Calculated properties

1. hydroxylated α-cristobalite SiO2(101) (single silanols, 4.9 OH/nm²), Ir atom (in C8H12Ir; bonded to 4 C, and to 2 O of the surface) of the adsorbed product of the step O-H* + Ir(EtCp)(cod) → O-Ir(cod)* + EtCpH (cod = 1,5-cyclooctadiene), at a coverage of 0.61/nm²: PBEsol ΔSCF on r2SCAN+rVV10 geometries (remark: not checked against measurements; the product may have lower forms; less sure for a transition metal in a compound) core-level Ir 4f7/2 binding-energy shift (relative to Ir bonded to 9 C in gaseous Ir(EtCp)(cod)) 0.17 eV
2. clean IrO2(110), surface Ir atom (bonded to 6 O; 1.2 Å below the surface's top heavy atom; one of 6 alike): RPBE ΔSCF on r2SCAN+rVV10 geometries (remark: its lab check passed, but had no case like this; the thin slab distorts) Ir 4f7/2 CLS relative to the substrate component -0.15 eV